DFT results

germanium in No. 227, Co_i at the 90° Shockley partial, Burgers vector 1/6⟨112⟩, line along ⟨110⟩, glide plane (111), core structure: glide set, with the double-period reconstruction, one defect per 16.1 Å of line by dielectric-dependent r2SCAN hybrid on r2SCAN geometries (remark: the same calculation in r2SCAN missed its lab check in Si; an electronic state is unsure) -> E<sub>b</sub> to the dislocation (E<sub>b</sub> > 0 attractive), E<sub>F</sub> at midgap, q<sub>core</sub> = -1, q<sub>bulk</sub> = +1 0.36 eV
monoclinic hafnia in No. 14, S<sub>O</sub>-Vac<sub>O</sub>, 3-fold Hf-coordinated O site (mean distance 2.08 Å) and 3-fold Hf-coordinated O site (mean distance 2.08 Å), total magnetic moment 1 μB for q = -1 and 0 μB for q = -2 by DFT-HSE06 (remark: it has rearranged away from the named sites; one charge is never the lowest (negative U); such energies were too low in their lab check) -> optical ionization energy (vertical) for electron detrapping from charge -2 1.12 eV
oxidation by aqueous H<sub>2</sub>SO<sub>5</sub> of the Si-Si bond at a (100)-like SiF<sub>2</sub>-Si edge site of the H-terminated Si10 cage model of silicon, 3 extra explicit H2O, preassociated etchant at 1 mol/L, multistep oxidation by ωB97M-V/C-PCM//B3LYP-D4 (remark: this method missed its lab check) -> reactant-complex free energy at 25 °C, referenced to the free reactants 32.9 kJ/mol, ΔG at 25 °C from the separated reactants to the first transition state (Si–O bond formation with hydrogen transfer) 87.4 kJ/mol, G<sub>rel</sub> of the intermediate (adduct, 25 °C, separated reactants as reference) 83.7 kJ/mol, ΔG(TS2) vs. separated reactants (Si–O formation, Si–Si and O–O scission, H transfer, 25 °C) 111.4 kJ/mol, relative free energy of the product complex (PC) at 25 °C, with the sum of the isolated reactants set to zero -502.9 kJ/mol
α-quartz SiO<sub>2</sub>(0001) with a geminal silanol density of 9.7 nm⁻², surface O atom (bonded to H, and to S of the adsorbate; accepting an H bond from O, donating an H bond to O; 0.7 Å above the adsorbate-free surface's top heavy atom) beside reacted atomic S (turned into HOS (with OH from the slab, on Si)), adsorbate coverage of 0.70 per nm² by HSE06 ΔSCF on r2SCAN+rVV10 geometries (remark: its lab check passed, but had no case like this; other products may be lower) -> O 1s binding energy (referenced to the vacuum level of the adsorbate-free surface, calibrated to one measured line) 538.60 eV, O 1s binding energy shift relative to the substrate peak 0.61 eV
dititanium nitride in No. 136, He<sub>i</sub> defect, preferred site, He(g) reference state by RPBE on rescaled r2SCAN geometries (remark: not checked against measurements) -> solution energy without ZPE correction 3.25 eV, solution energy including r2SCAN zero-point energy 3.31 eV
Ge-substituted AlAs (F-43m, 3.12% Ge occupancy on the Al site, 6.8×10²⁰ cm⁻³), periodically repeated neutral dopants, lattice constants fixed at the undoped r2SCAN values, no SOC by DFT-r2SCAN (remark: not checked against measurements) -> net magnetisation per impurity atom 0.71 μB, magnetisation projected onto the Ge atom 0.11 μB, mag. moment on the atoms bonded to Ge 0.18 μB
amorphous Ga-Zn-O with Ga:Zn = 5:1, O atom (bonded to 3 Ga; to 2 Ga and 1 Zn without the defect; 3.95 Å from the defect) at interstitial H (charge +1; as a hydroxyl; nearest metals Ga at 2.5 Å, Ga at 2.6 Å, Ga at 2.6 Å, Ga at 2.7 Å and Ga at 3.3 Å) by DFT-r2SCAN (remark: not checked against measurements; a learned potential made the glass; includes a lasting rearrangement of the glass; without the cell's charged background, about 0.2 eV higher per unit of positive charge; with the core hole its sign may differ) -> initial-state O 1s binding energy relative to the average for oxygen in the defect-free film 0.33 eV, defect-induced initial-state shift in the O 1s binding energy of the same atom 0.51 eV
homogeneous gas-phase protolytic reaction between Al(NH<sub>2</sub>)<sub>2</sub>F and NH<sub>3</sub> producing Al(NH<sub>2</sub>)<sub>3</sub> and HF by ωB97M-V//ωB97X-D3(BJ) -> ΔH<sub>rxn</sub> at 298 K 102.5 kJ/mol, Δ<sub>r</sub>G(100 °C, 1 bar) 104.5 kJ/mol, Δ<sub>r</sub>G(200 °C, 1 bar) 105.0 kJ/mol, Δ<sub>r</sub>G(300 °C, 1 bar) 105.2 kJ/mol, Δ<sub>r</sub>G(400 °C, 1 bar) 105.4 kJ/mol